Within DFT (r2SCAN), VRuCoSi3 (R3m) (+1% biaxial strain in the (0001) plane) is found to have an out-of-plane strain ε⊥ for the (0001) orientation of -0.846 %.
ordered Mg0.25Hg0.25Zn0.5S (No. 160) (-1.2% (0001) biaxial strain) was studied in hybrid DFT (HSE06), where its out-of-plane strain ε⊥ for the (0001) orientation equals 0.861 %.
Within r2SCAN+D3(BJ), ordered In0.5Ga0.5S0.5Se0.5 (No. 160) (-3% (0001) biaxial strain) is found to have an out-of-plane strain ε⊥ for the (0001) orientation of 1.808 %.
Within hybrid DFT (HSE06), Mn2SrBa2O8 (No. 166) (+0.75% (0001) biaxial strain) is found to have an out-of-plane strain ε⊥ for the (0001) orientation of -0.535 %.
ordered Zr0.5Ti0.5S2 (No. 164) (-2.25% (0001) biaxial strain) was studied in r2SCAN+D3(BJ), where its out-of-plane strain ε⊥ for the (0001) orientation equals 0.932 %.
ordered W0.5Mo0.5S2 (No. 187) (+4.5% (0001) biaxial strain) was studied in r2SCAN+D3(BJ), where its out-of-plane strain ε⊥ for the (0001) orientation equals -1.554 %.
GaInBP3 (No. 186) (-2% (0001) biaxial strain) was studied in DFT (r2SCAN), where its out-of-plane strain ε⊥ for the (0001) orientation equals 0.684 %.
Ag2ZrCl6 (R-3) (+1% biaxial strain in the (0001) plane) was studied in r2SCAN+D3(BJ), where its out-of-plane strain ε⊥ for the (0001) orientation equals -0.812 %.
Within DFT (r2SCAN), InGa2BP4 (R3m) (+1% biaxial strain in the (0001) plane) is found to have an out-of-plane strain ε⊥ for the (0001) orientation of -0.418 %.
BiCaKI6 (No. 149) (+0.8% (0001) biaxial strain) was studied in DFT (r2SCAN), where its out-of-plane strain ε⊥ for the (0001) orientation equals -0.985 %.
Within r2SCAN+D3(BJ), SnNbS2Se2 (No. 164) (+2.4% (0001) biaxial strain) is found to have an out-of-plane strain ε⊥ for the (0001) orientation of -1.705 %.
Within r2SCAN+D3(BJ), 1T-VSe2 (P-3m1) (-0.8% biaxial strain in the (0001) plane) is found to have an out-of-plane strain ε⊥ for the (0001) orientation of 0.702 %.